DFT results

Sc$_{2}$GeSb$_{2}$Te$_{7}$ (P$\bar{3}$m1) ((0001)-plane biaxial strain: -1%) was studied in rVV10, where its calculated min. direct gap equals 0.509 eV. Within HISS, K₄SeSO₆ (P3m1) (biaxially strained by -2% in the (0001) plane) is found to have a calculated band-gap energy of 6.5 eV.